Computed values

## YAuBi2 intermetallic [P4/nmm]
PET-OMat-S (machine-learned potential) results
elastic constant C44: 19.57 GPa
Poisson's ratio (Hill average): 0.383
longitudinal speed of sound in a polycrystal: 2.731 km/s
transverse speed of sound in a polycrystal: 1.191 km/s
elastic Debye temperature: 134.1 K

## Ga3AlNP3 [Pmm2], In substitutional on Ga (In_Ga) (site 3 of 3), site fraction 1/12
optB88-vdW results
remark: doubtful: it includes the strain energy of another functional's geometry
substitution energy: 0.8 eV

## Rb3SF [Pm-3m]
DFT-HSE06 results
lattice constant a: 5.338 Å
density: 3.356 g/cm³
mean distance to the nearest neighbour: 2.890 Å
mean distance from S to its 12 nearest neighbours: 3.775 Å

## Zr8Au [I4/mmm], (100) surface, 4.8 Å film
DFT-r2SCAN results
work function: 3.4 eV

## Ni3Sn2Sb (nickel tin antimonide) [Cmcm], (110) slab, 17.7 Å thick
DFT (LDA) results
remark: doubtful: it includes the strain energy of another functional's geometry
surface energy: 1.5 J/m2

## Ba3AgAu3In2 intermetallic [Cm]
DFT-PBEsol results
density of states within about 0.4 eV of the Fermi level: 0.643 states/eV per atom
energy of mixing from Ba3Au4In2 and Ba3Ag4In2 in the C2/m structure: -3.565 meV/atom

## VMo3 intermetallic [Fm-3m], (110) slab, 6.5 Å thick
PET-OMat-S (machine-learned potential) results
surface energy: 2.9 J/m2

## YbNi2B2C [I4/mmm], Ge substitutional on C (Ge_C), site fraction 1/5
r²SCAN+SOC results
remark: doubtful: it includes the strain energy of another functional's geometry
substitution energy: 2.7 eV

## V2MoGe6 (vanadium molybdenum germanide) [C222]
DFT-HSE06 results
remark: doubtful: it includes the strain energy of another functional's geometry
formation energy: -0.2 eV/atom

## SrSc4Ni5 [P4/mmm], (110) surface, 6.8 Å film
DFT-PBEsol results
density of states within about 0.2 eV of the Fermi level: 0.651 states/eV per atom

## Hf2InB2 (hafnium indium boride) [Cmmm], (110) slab, 12.1 Å thick
DFT (LDA) results
remark: doubtful: it includes the strain energy of another functional's geometry
surface energy: 2.6 J/m2

## GdGa3O6 [C2/m]
DFT-HSE06 results
magnetic moment: 0.7 μB/atom